Within OFR2, ZrB12 [Fm-3m] (+2% equibiaxial strain in (001)) is found to have a density of states within about 0.4 eV of the Fermi level of 0.104 states/eV per atom, an energy relative to the unstrained cell of 9.356 meV/atom and a mean in-plane stress, positive in tension of 9.572 GPa.